Fe7Co (Im-3m) was studied in r2SCAN+rVV10, where its average volume per atom equals 11.5 A^3/atom.
Within r²SCAN, NbTa$_{2}$O$_{7}$F (Cmmm) is found to have an e-ph coupling parameter for 0.1 excess electrons per atom using the r²SCAN functional of 0.37, an Allen-Dynes logarithmic average frequency ω$_{ln}$ for n-type doping of 0.1 carriers per atom, calculated with r2SCAN of 32.0 meV, a superconducting critical temperature T$_{c}$ at an electron doping of 0.1 per atom (anisotropic theory, r2SCAN) of 2.4 K and a r2SCAN superconducting T$_{c}$ for n-type doping of 0.1 electrons/atom of 0.9 K.
a (01$\bar{1}$2)-oriented Pa$_{2}$PrO$_{6}$ surface (P$\bar{3}$m1) was studied in r²SCAN, where its surface energy σ equals 1.12 J/m².
Within r²SCAN, CuZr$_{3}$O (Cmcm) is found to have an average volume per atom of 16.4 A^3/atom.
Within r2SCAN+rVV10, ZnAg$_{2}$SiO$_{4}$ (Pc) is found to have a theoretical density of 6.06 g/cm³, a decomposition energy (negative if stable) of 10 meV/atom and a cohesive energy of 4.66 eV atom⁻¹.
Within r2SCAN+rVV10, In$_{2}$TeS$_{2}$ (Cc) is found to have an average volume per atom of 29.1 A^3/atom.
Sc3Hf2N4 (C2/m) (spin-orbit: if heavy) was studied in the Boltzmann equation for a metal (on r2SCAN's electron-phonon coupling, with PBEsol's spin-orbit correction), where its phonon-limited electrical resistivity at 300 K (r2SCAN, including any spin-orbit correction) equals 27.92 μΩ cm, its minimum over directions of the phonon-limited resistivity ρ at 300 K (r2SCAN, with SOC correction if any) equals 23.11 μΩ cm, its resistivity anisotropy ρ$_{max}$/ρ$_{min}$ (r2SCAN, with any spin-orbit correction) equals 1.97, its electron MFP at 300 K (r²SCAN, incl. SOC correction if any) equals 7.9 nm, its Drude relaxation time at 300 K (r2SCAN, with any spin-orbit correction) equals 15.7 fs and its r2SCAN resistivity of a square wire of width 8 nm at 300 K, including any spin-orbit correction equals 42.1 μΩ cm.
Within r²SCAN, Mn$_{2}$PrSi$_{2}$ (I4/mmm) is found to have a modulus of rigidity (G) of 69 GPa and an E-modulus of 164 GPa.
Within r²SCAN, Cr2AlB2 (Cmmm) is found to have a net spin moment of 0.00 μ_B/atom.
The (12-38) surface of Sc3MgAu4 (R-3m) was studied in r2SCAN+rVV10, where its E$_{vac}$ − E$_{F}$ equals 3.59 eV.
CdBiO$_{3}$ (R3) was studied in r²SCAN, where its modulus of rigidity (G) equals 38 GPa and its E-modulus equals 104 GPa.
Within PBEsol, CaMg4Ir (Pmma) is found to have a compression modulus of 45 GPa.
In$_{3}$YS$_{6}$ (P2$_{1}$/m) was studied in DD-r2SCANH with spin-orbit coupling, where its calculated band-gap energy equals 2.37 eV.
Within r²SCAN, a (121)-oriented orthorhombic AlLuO$_{3}$ surface is found to have an ionization energy of 6.62 eV.
(C$_{5}$H$_{5}$NBr)(BF$_{4}$) (C2/c) was studied in r²SCAN, where its ΔH$_{f}$ equals -0.97 eV atom⁻¹.
Within HSE06, SnSr$_{2}$Se$_{4}$ (Ama2) is found to have a calculated band-gap energy of 2.88 eV.
InSiS$_{3}$ (P$\bar{3}$1m) was studied in Boltzmann equation in r2SCAN+rVV10, where its fractional contribution of intermode tunnelling to κ$_{ph}$ at T = 300 K from the phonon Boltzmann equation in r2SCAN equals 2.67 %, its r2SCAN+rVV10 anisotropy ratio (max/min) of the lattice thermal conductivity at 300 K equals 3.24, its minimum principal component of κ$_{ph}$(300 K) from the BTE at the r²SCAN level equals 2.13 W/mK, its mean phonon Γ/ω (r2SCAN+vdW, 300 K) equals 1.9 % and its Tr(κ$_{L}$)/3 at 300 K from DFT (r2SCAN) and the Boltzmann transport equation equals 5.30 W/mK.
Within r²SCAN, Y$_{2}$SbTe (R$\bar{3}$m) is found to have an energy width ΔE of the transparent range above the lowest plasmon resonance of 0.09 eV, a photon-energy span of the hyperbolic band of 0.00 eV, a CIELAB chroma C*$_{ab}$ of 6, a L* value of 61, a CIELAB red–green component of -3 and a CIELAB b* of -6.
Hf3SnO8 (P1) was studied in HSE06, where its calculated min. direct gap equals 5.43 eV, its theoretical density equals 9.30 g/cm³ and its decomposition energy (negative if stable) equals 36 meV/atom.
Within Boltzmann equation in r2SCAN, Ba$_{3}$BO$_{3}$P (P6$_{3}$/mmc) is found to have a fractional contribution of intermode tunnelling to κ$_{ph}$ at T = 300 K from the phonon Boltzmann equation in r2SCAN of 8.66 %, a κ$_{ph}$ anisotropy ratio (max/min, 300 K, r2SCAN-BTE) of 1.20, a minimum principal component of κ$_{ph}$(300 K) from the BTE at the r²SCAN level of 1.53 W/mK, a mean phonon Γ/ω at 300 K (r2SCAN BTE) of 4.29 % and a r²SCAN-calculated mean κ$_{ph}$ at 300 K of 1.73 W/mK.
InAu$_{6}$Li$_{2}$ (P4$_{2}$/mnm) was studied in r²SCAN, where its ΔH$_{f}$ equals -0.36 eV atom⁻¹.
Within r²SCAN, Ta$_{15}$K$_{2}$O$_{32}$ (R$\bar{3}$) is found to have a plasma energy along the a direction of 0.47 eV, a plasma energy along the b direction of 0.47 eV and an ω$_{p}$,c of 0.05 eV.
Within r²SCAN, Ge$_{5}$Te$_{6}$ (C2/m) is found to have an average volume per atom of 31.0 A^3/atom.
ordered Mg$_{0.25}$Zn$_{0.75}$O (Cm) was studied in r²SCAN (remark: without LO-TO splitting), where its ω$_{max}$(Γ) equals 550 1/cm.